DFT results

cubic Ag-La-Cu compound Ag2LaCu [F-43m]
functional: vdW-DF2
calculated band gap Eg: 0.00 eV

tetragonal Nb-Ru compound Nb2Ru [I4/mcm], in the Nb2Fe lattice
functional: DFT-PBEsol
near-Fermi-level density of states (DOS, window half-width ≈ 0.2 eV): 0.997 states/eV per atom

rhombohedral lanthanum sodium sulfide (LaNaS2) [R3m]
functional: DFT (LDA)
calculated band gap Eg: 2.37 eV

tetragonal Ag-Pt compound AgPt [P4/mmm], (1,1) superlattice
functional: DFT (r2SCAN)
near-Fermi-level density of states (DOS, window half-width ≈ 0.4 eV): 0.697 states/eV per atom
orientationally averaged unscreened plasma frequency: 6.981 eV
Drude ħω_p (ab-plane component): 7.829 eV
ħω_p,c: 4.862 eV
orientation-averaged ρλ product: 8.875 10⁻¹⁶ Ω m²
ρλ perpendicular to the c-axis: 7.083 10⁻¹⁶ Ω m²

tetragonal lithium aluminum sulfide (LiAlS2) [I-42d]
functional: EV93
me*: 0.47 m_0

trigonal Al3NP2 [P3m1], (0001) biaxial strain, ε = -3%
functional: DFT (r2SCAN)
calculated band gap Eg: 0.32 eV

Li3Au [Fm-3m]
functional: r²SCAN+D3(BJ)-ATM
heat of formation: -0.41 eV/atom

orthorhombic CuMnCo2Sc2Ge4 [C222]
functional: DFT (r2SCAN)
near-Fermi-level density of states (DOS, window half-width ≈ 0.2 eV): 0.473 states/eV per atom
spin polarization P close to the Fermi level: -14.91 %
maximum local spin moment: 3.358 μB

orthorhombic AgSbSe3 [Cmcm]
functional: MACE-MPA-0 (machine-learned potential)
cell volume per atom: 25.5 Å³ per atom

rhombohedral TlHF2 [R-3m], -1% uniaxial deformation along [0001]
functional: DFT (r2SCAN)
remark: without LO-TO splitting
top zone-centre optical mode: 1212 cm-1

monoclinic ThAgLiTl2O4 [Cm]
functional: DFT-PBEsol
me*: 0.45 m_0

cassiterite (SnO2)
functional: DFT (r2SCAN)
average lattice thermal conductivity at room temperature: 45.27 W/(m·K)
κph(300 K) perpendicular to the c axis: 38.41 W/(m·K)
c-axis lattice thermal conductivity at room temperature: 58.97 W/(m·K)
isotopically pure lattice thermal conductivity κ_pure at room temperature, averaged over x, y and z: 47.90 W/(m·K)
measured: thermal conductivity 30.4 W/(m K) (328 K), thermal conductivity 55 W/(m K) (rutile, in the basal plane), thermal conductivity 51.4 W/(m K) (tetragonal, single crystal, along c, 298 K, laser flash)